DFT results

Cs4SnTe2Se [Cm], temperature: 300; r²SCAN+rVV10; lattice thermal conductivity along the most conductive direction at 300 K (BTE, r2SCAN): 0.29 W/mK; isotopically pure average lattice thermal conductivity at 300 K (r2SCAN, BTE): 0.24 W/mK; four-phonon scattering rate of heat-carrying phonons normalized to their total rate at 300 K (Boltzmann equation, r2SCAN functional): 15 %; thermal-conductivity-weighted median phonon mean free path at 300 K from r2SCAN BTE calculations: 8.7 nm; lattice thermal conductivity along the a axis at 300 K from the Boltzmann transport equation with r2SCAN: 0.21 W/mK; κph(300 K) parallel to b from the Peierls–Boltzmann equation at the r²SCAN level: 0.21 W/mK